Computed values

When Ga substituting for Si in In2Si2O7 in Fd-3m (1 in 8) is calculated with hybrid DFT (HSE06), the calculated largest gap near E_F is 3.120 eV, the calculated ε(lowest unoccupied) − ε(highest occupied) is 0.000 eV, the net spin magnetic moment per cell is 1 μB and the largest on-site spin moment is 0.191 μB.
We ran DD-RSH-CAM on PbZnS2 in No. 156 and found that its calculated largest gap near E_F is 1.000 eV and its calculated ε(lowest unoccupied) − ε(highest occupied) is 1.000 eV.
When RbK2LaI6 in R3 is calculated with hybrid DFT (HSE06), the calculated largest gap near E_F is 4.774 eV and the calculated ε(lowest unoccupied) − ε(highest occupied) is 4.774 eV.
We ran RS-DDH on a neutral O vacancy (site 4 of 5) in H2InPO5 in P-1 (36-atom cell) and found that its calculated largest gap near E_F is 7.271 eV and its calculated ε(lowest unoccupied) − ε(highest occupied) is 7.271 eV.